Q: What does r²SCAN give for Ti2ZnGa3 (Cmmm)?
A: The average Bader volume of Ti is 11.4 Å3, the average Bader volume of Zn is 15.2 Å3 and the average Bader volume of Ga is 17.7 Å3.

Task: estimate the r²SCAN result for EuScO3 (Pnma).
Answer: average Bader volume of Eu 15.1 Å3, average Bader volume of Sc 8.1 Å3 and average Bader volume of O 13.3 Å3